Simulation summary

rev-vdW-DF2 gives *(CH$_3$)$_3$CN + *O → *CH$_3$C(CH$_2$)(CH$_3$)N + *OH on Mo(111) (remark: this method missed its lab check) a reaction barrier referenced to the separately adsorbed reactants of 1.02 eV.